Calculated properties

Ta2CoNiSi2 in R-3m was studied in r²SCAN, where its formation energy equals -0.06 eV per atom. Co2PdSi2 in P4/mbm was studied in RPA@r2SCAN, where its formation energy equals -0.38 eV per atom. Al2B6N5P3 in P3m1 was studied in GGA-PBEsol, where its formation energy equals -0.59 eV per atom. Within rev-vdW-DF2, Tl8Al in I4/mmm (remark: doubtful: it includes the strain energy of another functional's geometry) is found to have a formation energy of 0.09 eV per atom. Within MACE-MPA-0 (machine-learned potential), HfCrPd6 in P4/mmm is found to have a formation energy of -0.48 eV per atom. PdCu4Ag in F-43m was studied in r²SCAN, where its formation energy equals 0.00 eV per atom. Within GGA-PBEsol, V4C2InSn in P-6m2 is found to have a formation energy of -0.43 eV per atom. Ta3Nb2CN4 in P3m1 was studied in SG4, where its formation energy equals -1.10 eV per atom. Within HSE, Lu3In5 in Cmmm is found to have a formation energy of -0.44 eV per atom. Nb3Cr in P4/mmm was studied in r2SCAN-L, where its formation energy equals 0.07 eV per atom. Zn4P2BrCl in I-4 was studied in r²SCAN, where its formation energy equals -0.64 eV per atom. Hf6NO in P3 was studied in HSE (remark: doubtful: it includes the strain energy of another functional's geometry), where its formation energy equals -1.20 eV per atom. Cd2Pb3O8 in C2/m was studied in TPSS (remark: doubtful: it includes the strain energy of another functional's geometry), where its formation energy equals -0.91 eV per atom. HfMoS2Te2 in P3m1 was studied in RPA@r2SCAN, where its formation energy equals -0.82 eV per atom. Within TM, Lu3S4 in I-43d (remark: doubtful: it includes the strain energy of another functional's geometry) is found to have a formation energy of -2.00 eV per atom. Within rev-vdW-DF2, HfS2Br2 in C2/m is found to have a formation energy of -1.40 eV per atom. Within LDA, C10H7I2NO3S in P-1 (remark: doubtful: it includes the strain energy of another functional's geometry) is found to have a formation energy of -0.28 eV per atom. Ag2Al in Cmcm was studied in GGA-PBEsol, where its formation energy equals -0.12 eV per atom. WTiTe4 in Cmm2 was studied in r2SCAN+rVV10, where its formation energy equals -0.34 eV per atom. Zr2TiGe2 in P4/mbm was studied in optB86b-vdW (remark: doubtful: it includes the strain energy of another functional's geometry), where its formation energy equals -0.80 eV per atom. Within GGA-PBEsol, NaAlSi in P4/nmm is found to have a formation energy of -0.09 eV per atom. Within GGA-PBEsol, Ta2MoSi2 in P4/mbm is found to have a formation energy of -0.54 eV per atom. Within PET-OMAD-S (machine-learned potential), GaAl4SbAs4 in Imm2 is found to have a formation energy of -0.34 eV per atom. Within LDA, MgHgPb2P4 in I-4 (remark: doubtful: it includes the strain energy of another functional's geometry) is found to have a formation energy of 0.05 eV per atom.